Simulation summary

* Ga2SeS (P-6m2), -1% uniaxial strain along [1-100]: GLLB-SC electron effective mass m* 0.20 mₑ